DFT results

Q: What does DFT (r2SCAN) give for a Zn atom (with a share of the trapped electrons; neighbours O at 1.95, 1.97 and 2.01 Å; nearest metal Ga at 2.56 Å; 1.66 Å from the defect) at an O vacancy (charge 0; the missing O was bonded to 1 In, 1 Ga and 2 Zn; nearest metals Zn at 1.7 Å, Zn at 1.7 Å, Ga at 1.7 Å, In at 2.4 Å and In at 3.4 Å) in melt-quenched amorphous InGaZnO₄ (quench rate 270 K/ps) (remark: a learned potential made the glass; includes a lasting rearrangement of the glass)?
A: The excess s-electron population in the atomic sphere over that of the same atom in the absence of the defect is 0.06.